DFT results

Crystal, Symmetry, Case, experiment, Method, Result
UNbC2, R-3m, compare: elements, -, PBEsol, V_PBEsol 12.53 Å³/atom; energy of formation ΔEf (GGA-PBEsol) -0.465 eV per atom; largest atomic magnetic moment calculated with the PBEsol functional 0.00 μ_B
ThMo2Si2C, P4/mmm, (102) surface, -, r2SCAN, surface energy σ 1.99 J/m2
ZrMoN2, Pnma, -, -, r2SCAN, atomic volume 11.0 Å³/atom
bayerite Al(OH)3, P21/c, -, -, r2SCAN+rVV10, magnetic moment 0.00 Bohr magnetons per atom
Ti3VGa2N2(10-11), P3m1, -, -, r2SCAN, surface energy σ 1.92 J/m2
CoAl2F9, P-3m1, -, -, HSE06, formation enthalpy -3.22 eV per atom
rutile SnO2(110), -, -, -, r2SCAN, surface energy σ 1.35 J/m2
Sr5(BO3)3Br, C222_1, -, -, r2SCAN, magnetic moment 0.00 Bohr magnetons per atom
Cd3SiO5, P-43m, -, -, r2SCAN, atomic volume 12.9 Å³/atom
antiperovskite Ni3CdN, -, -, -, r2SCAN, formation enthalpy -0.10 eV per atom
KNa2PS4, I-42m, -, -, r2SCAN, modulus of rigidity 8 GPa; Young's modulus 21.7 GPa
Mg3P2, Ia-3, -, band gap 1.6 eV (approximate value), G0W0 from r2SCAN, G0W0-corrected r2SCAN minimum direct band gap 2.78 eV; r2SCAN-based G0W0 direct–fundamental gap difference 0.00 eV
Al2SeS2, Cc, -, -, diffusion Monte Carlo on cohesion (with LDA's fixed nodes), DMC cohesive energy 4.30 eV per atom
half-Heusler YPtBi, -, -, -, derived from the RPA on a second structure type (on r2SCAN's orbitals), abs(ΔE_RPA) vs. the ZrBeSi-type phase 291 meV atom⁻¹
Ba2Bi2O2Te3, C2/m, -, -, HSE06 with spin-orbit coupling, "ΔEg (smallest vertical gap minus band gap, HSE06 with SOC) 0.00 eV; HSE06 band gap reduction due to spin-orbit coupling 0.70 eV"
Na2NiH5, P4/nmm, -, -, r2SCAN, density 2.10 g/cm3; E_hull (compound itself excluded from the hull) 87 meV atom⁻¹; cohesive energy per atom 2.48 eV per atom